interstitial O near the interface of amorphous HfO2 on amorphous InGa3Zn2O8, 6.3 Å into the amorphous InGa3Zn2O8 from interface 1, bonded to 1 Ga + 1 O at charge +1, bonded to 1 Ga + 1 In + 2 Zn at charge -2 by DFT (r2SCAN) (remark: one site in one model; a metastable level in HSE06; the glass itself may hold the carrier; includes a wider rearrangement of the stack; the defect moves or rebonds away from this site; not converged with the cell's size; its depth differs with its charge; the same calculation in HSE06 missed its lab check) -> transition level above valence band of amorphous InGa3Zn2O8 (0/-1) 1.57 eV, transition level above valence band of amorphous InGa3Zn2O8 (-1/-2) 0.64 eV
interstitial-type O defect near the boundary of non-crystalline Al2O3 on non-crystalline InGa3Zn2O8, 0.8 Å into amorphous InGa3Zn2O8 from interface 1, bonded to 1 O + 1 Zn at charge +1 and to 1 Al + 1 Ga + 1 Zn at charge -2 by hybrid DFT (HSE06) (remark: one site in one model; this method missed its lab check) -> transition level above valence band of amorphous InGa3Zn2O8 (+1/0) 1.69 eV, transition level below conduction band of amorphous InGa3Zn2O8 (+1/0) 1.17 eV, transition level above valence band of amorphous Al2O3 (+1/0) 1.44 eV, transition level below conduction band of amorphous Al2O3 (+1/0) 4.00 eV